First-principles data

| formula | case | theory | remark | mean energy over all O sites, relative to the most stable form found (charge +1) [eV] | standard deviation of the energy over all O sites (charge +1) [eV] |
|---|---|---|---|---|---|
| interstitial H in amorphous In-Ga-Sn oxide (In:Ga:Sn = 4:1:1) | 155-atom sample no. 3 | r2SCAN | a learned potential made the glass; not checked against measurements | 0.79 | 0.40 |